Within DD-PBE0, the N_O defect in a-In-Ga-Zn-O with a cation ratio of In:Ga:Zn = 2:3:1 (remark: a learned potential made the glass; not checked against measurements, and a related check on crystals missed; a single hole may be bound too weakly) is found to have a standard deviation over sites of the effective correlation energy U of 0.64 eV.